First-principles data

GaN (gallium nitride) (P6<sub>3</sub>mc, No. 186), O_i at the threading screw dislocation (b = c), Burgers vector b = [0001], ξ ∥ [0001], most stable core structure found, defect spacing of 10.4 Å along the dislocation line
functional: DFT (r2SCAN)
distance between oxygen and its closest atom in the bulk, charge 0: 1.46 Å
Löwdin charge of O in the bulk, charge state 0: -0.46 e
V<sub>rel</sub> in bulk (charge state 0): 10.5 Å³

Ga substituting for As near the interface of Al<sub>2</sub>O<sub>3</sub> with the cation-terminated In<sub>0.5</sub>Ga<sub>0.5</sub>As(001) surface, distance into In<sub>0.5</sub>Ga<sub>0.5</sub>As from interface 1 of 5.0 Å, interface 1 being the upper (001) face of In<sub>0.5</sub>Ga<sub>0.5</sub>As with cation termination, against Al<sub>2</sub>O<sub>3</sub>, neighbours 2 Ga + 2 In
functional: DFT (r2SCAN)
remark: one site in one model; shallow levels aren't counted
stable charge state across the In<sub>0.5</sub>Ga<sub>0.5</sub>As band gap: 0.00 e

ordered Hf<sub>0.5</sub>Zr<sub>0.5</sub>O<sub>2</sub> (Pc, No. 7), Y-Mg pair (Y<sub>Hf</sub>–Mg<sub>Hf</sub>), polar orthorhombic phase, Hf and Zr in alternate (001) planes, charge 0, spin 1/2, about C1 symmetry, nucleus: O with 2 Hf at 2.09 to 2.13 Å, 1 O at 2.17 Å and 1 Zr at 2.21 Å, 2.17 Å from the atom with the most spin
functional: r2SCAN on HSE06 geometries
remark: a lower, rearranged state exists
e²qQ/h for ¹⁷O: -5.02 MHz
atomic spin population (Voronoi partitioning): 0.363 electrons

amorphous Ga-Zn oxide (Ga:Zn = 2:1), O atom (neighbours Ga at 1.81 Å (which has 4 O), Ga at 1.86 Å (4 O), Zn at 1.99 Å (4 O)), defect-free, quenched sample 6, 1 eV broadening, energy scale calibrated to ZnO's measured peak
functional: r2SCAN with a full core hole
remark: not checked against measurements; a learned potential made the glass
O K-edge XANES peak height (absolute cross section, peak 1 of 3): 0.76 Mb
absolute height of the 2nd of 3 peaks in the oxygen K-edge absorption spectrum: 1.38 Mb
O K-edge NEXAFS cross section at the 3rd of 3 maxima: 0.38 Mb